First-principles data

Calculations on the EuCuP (10-12) surface (P6$_3$/mmc) (CuP-terminated, with 2 Eu beneath) with r²SCAN yield a Δz of surface P (positive away from the slab center) of -0.20 Å and a Δz of surface Cu (positive away from the slab center) of -0.23 Å.
Calculations on the MgCo$_6$P$_4$ (10-10) surface (P-6m2) (terminated by half a layer of Mg, with Co beneath) with r²SCAN yield a vacuum work function of 3.68 eV.
Calculations on the (100) surface of Au2ZrAl (Fm-3m) (ending in half a plane of Au over ZrAl) with r²SCAN yield a tensile surface stress τ averaged over in-plane directions of 1.2 N/m.
With r²SCAN, we obtain for monoclinic gallium(III) selenide a heat of formation of -0.70 eV per atom. When Ga2Se3 (phase not stated) is measured, the formation enthalpy is -406 kJ/mol (298 K, emf cell).
With r²SCAN, we obtain for the 9R-barium ruthenate (10-11) surface (R-3m) (terminated by half a layer of BaO, with Ba beneath) a computed surface band gap of 0.36 eV.
With r²SCAN, we obtain for the LaCuIn (10-10) surface (P-62m) (La-terminated, with Cu beneath) a surface formation energy of 1.12 J/m^2.
With HSE06, we obtain for a silicon monovacancy in Si$_2$(CN$_2$)N$_2$ (Aea2) a charge-state transition level (+2/+1) referenced to the VBM of 1.09 eV, a charge-state transition level (+2/+1) under the CBM of 4.71 eV, a charge-state transition level (+1/0) referenced to the VBM of 2.18 eV, a charge-state transition level (+1/0) under the CBM of 3.61 eV, a charge-state transition level (0/−2) referenced to the VBM of 2.73 eV and a charge-state transition level (0/−2) under the CBM of 3.07 eV.
With r²SCAN, we obtain for dilute-limit As incorporation in B20 manganese monogermanide (remark: it replaces Ge) a ΔH$_{soln}$ (at solute saturation) of 0.48 eV and a volume change of 2.1 Å³ per solute atom.
With r2SCAN with HSE06 band edges, we obtain for O vacancy in Ag2Ti4O9 (C2/m) (site 4i at 0.48 0 0.14) a no. of unpaired e⁻ (charge +2) of 0.00, a no. of unpaired e⁻ (charge 0) of 0.00 and a no. of unpaired e⁻ (charge -1) of 1.
With r2SCAN+rVV10, we obtain for the (101) surface of MgGa2SnAs4 (I-42m) (ending in half a plane of Mg over As) a surface formation energy of 1.03 J/m^2.
With HSE06, we obtain for the (103) surface of SrLa2Ta2N6 (I4/mmm) (ending in N over La and N, from the bulk band edges) a conduction band minimum below the vacuum level of 2.58 eV.
Calculations on the Cu$_2$TiS$_3$ (100) surface (C2/m) (Cu-terminated, with S beneath, from the bulk band edges) with HSE06 yield a conduction band minimum below the vacuum level of 4.23 eV.